First-principles data

Task: estimate the r²SCAN result for A15 niobium-germanium.
Answer: density of states within about 0.4 eV of the Fermi energy 1.064 states/eV per atom

Task: estimate the HSE06 result for ordered Zr0.5Ti0.5Te (space group P-6m2, #187) (4/4 superlattice).
Answer: calculated energy gap 0.00 eV